Compound & Space group & Functional & Remark & Result \\
\hline
HfCr$_{3}$N$_{2}$ & #99 & optB86b-vdW & doubtful & magnetic moment 0.43 μB per atom \\
Ti$_{2}$Se & #194 & optPBE-vdW & - & formation energy -0.71 eV per atom \\
RuCu$_{7}$ & #225 & WC & - & density of states within about 0.2 eV of the Fermi level 0.676 states/eV per atom \\
MgTaCu$_{4}$ & #216 & PET-OMAD-S (machine-learned potential) & - & bulk modulus 137 GPa \\